Calculated properties

monoclinic HgZn2Te3 (010) [No. 9] was studied in DFT (r2SCAN), where its IP equals 5.31 eV.

rhombohedral CaAl2As2O7 (0001) [No. 155] was studied in DFT (r2SCAN), where its IP equals 5.31 eV.

cubic HgSc2O4 (100) [No. 227] was studied in DFT (r2SCAN), where its IP equals 5.49 eV.

monoclinic Sc2OI3 (100) [No. 12] was studied in r2SCAN+rVV10, where its IP equals 4.48 eV.

The (010) surface of ZnMoO4 [P2/c] was studied in DFT (r2SCAN), where its IP equals 7.42 eV.

Within r2SCAN+rVV10, the (001) surface of Ag2MgSnTe4 [I-42m] is found to have an IP of 5.28 eV.

Within DFT (r2SCAN), the (100) surface of Sr2Ru3O8 [C2/m] is found to have an IP of 1.72 eV.

tetragonal MgCdBe2Se4 (102) [No. 121] was studied in r2SCAN+rVV10, where its IP equals 6.12 eV.

trigonal GaSiO3 (11-20) [No. 162] was studied in DFT (r2SCAN), where its IP equals 6.32 eV.

Within r2SCAN+rVV10, the (100) surface of MgHg4Se5 [I-4] is found to have an IP of 5.64 eV.

Within r2SCAN+rVV10, ilmenite-type LiAsO3 (0001) is found to have an IP of 6.71 eV.

Within r2SCAN+rVV10, the (001) surface of CaWO4 [I41/a] is found to have an IP of 7.85 eV.

The (010) surface of CuScSnS3 [Cmc21] was studied in DFT (r2SCAN), where its IP equals 4.64 eV.

The (100) surface of defect chalcopyrite ZnGa2S4 [I-4] was studied in DFT (r2SCAN), where its IP equals 6.51 eV.

The (010) surface of ZnMnSi2O6 [C2/c] was studied in r2SCAN+U, where its IP equals 5.88 eV.

trigonal SrSnTeO6 (0001) [No. 149] was studied in DFT (r2SCAN), where its IP equals 4.90 eV.